Simulation summary

Task: estimate the r2SCAN result for ErBa2SbO6 (Fm-3m) (remark: 4f moments left out).
Answer: magnetic moment per atom 0.0 μB per atom

Q: What does r2SCAN give for lithium scandium ruthenium germanide (LiScRuGe) (F-43m)?
A: The magnetic moment per atom is 0.0 μB per atom.

Q: What does r2SCAN give for silver rhodium chloride (Ag3RhCl6) (R-3)?
A: The magnetic moment per atom is 0.0 μB per atom.

Q: What does r2SCAN give for MgRhF6 (R-3) (remark: the magnetic order is undecided)?
A: The magnetic moment per atom is 0.1 μB per atom.

Task: estimate the r2SCAN+rVV10 result for Pb6I3Br11 (C2/m).
Answer: magnetic moment per atom 0.0 μB per atom

Q: What does r2SCAN give for rubidium zirconium fluoride (Rb2ZrF6) (Cmcm)?
A: The magnetic moment per atom is 0.0 μB per atom.

Q: What does PBE give for Ti3InN (Pm-3m)?
A: The magnetic moment per atom is 0.0 μB per atom.

Q: What does r2SCAN give for KSiHSe (C2/m)?
A: The magnetic moment per atom is 0.0 μB per atom.

Q: What does r2SCAN+rVV10 give for RaYbSbH (P4/nmm)?
A: The magnetic moment per atom is 0.0 μB per atom.

Q: What does r2SCAN+rVV10 give for intermetallic PtPbBi (F-43m)?
A: The magnetic moment per atom is 0.0 μB per atom.

Q: What does HSE06+D3 give for PbMgI4 (C2/m)?
A: The magnetic moment per atom is 0.0 μB per atom.

Task: estimate the r2SCAN result for PON (P32).
Answer: magnetic moment per atom 0.0 μB per atom

Q: What does r2SCAN give for zirconium tin carbide (Zr2Sn2C) (P63/mmc)?
A: The magnetic moment per atom is 0.0 μB per atom.

Q: What does PBE give for intermetallic NbPt2 (Immm)?
A: The magnetic moment per atom is 0.0 μB per atom.

Q: What does r2SCAN give for strontium gold silicide (SrAuSi) (P213)?
A: The magnetic moment per atom is 0.0 μB per atom.

Q: What does r2SCAN+rVV10 give for MgBe2N2 (Pnma)?
A: The magnetic moment per atom is 0.0 μB per atom.

Task: estimate the r2SCAN result for Th3Al4 (Immm).
Answer: magnetic moment per atom 0.2 μB per atom

Q: What does r2SCAN give for sodium neodymium titanium oxide (NaNdTi2O6) (P21/m) (remark: 4f moments left out)?
A: The magnetic moment per atom is 0.0 μB per atom.

Q: What does r2SCAN give for AcIr3B2 (C2/m)?
A: The magnetic moment per atom is 0.0 μB per atom.

Q: What does r2SCAN+rVV10 give for Hf2Ge3Se (Cmcm)?
A: The magnetic moment per atom is 0.0 μB per atom.

Task: estimate the r2SCAN result for intermetallic ZrCuGa (P63/mmc).
Answer: magnetic moment per atom 0.0 μB per atom

Q: What does r2SCAN give for RbMoO6As (Fddd)?
A: The magnetic moment per atom is 0.0 μB per atom.

Task: estimate the r2SCAN+rVV10 result for barium aluminum silicide (BaAlSi) (P63/mmc).
Answer: magnetic moment per atom 0.0 μB per atom

Task: estimate the r2SCAN result for yttrium aluminum carbide (YAl3C3) (P-31m).
Answer: magnetic moment per atom 0.0 μB per atom

Q: What does PBE give for intermetallic ScNb9 (P4/mmm)?
A: The magnetic moment per atom is 0.0 μB per atom.

Q: What does r2SCAN give for β-MnO2 (P42/mnm)?
A: The magnetic moment per atom is 0.0 μB per atom.

Q: What does r2SCAN give for intermetallic Ti5Sn3 (P63/mcm)?
A: The magnetic moment per atom is 0.0 μB per atom.

Task: estimate the optB86b-vdW result for potassium lithium oxide (KLiO) (Cmce).
Answer: magnetic moment per atom 0.0 μB per atom

Q: What does r2SCAN give for intermetallic IrCu7 (Fm-3m)?
A: The magnetic moment per atom is 0.0 μB per atom.

Task: estimate the r2SCAN+rVV10 result for rubidium palladium bromide (Rb2PdBr4) (P4/mmm).
Answer: magnetic moment per atom 0.0 μB per atom

Q: What does r2SCAN+rVV10 give for barium bismuth oxide (Ba3BiO) (Pm-3m)?
A: The magnetic moment per atom is 0.0 μB per atom.

Task: estimate the r2SCAN+rVV10 result for SnRu6Mo12Se24 (P1).
Answer: magnetic moment per atom 0.0 μB per atom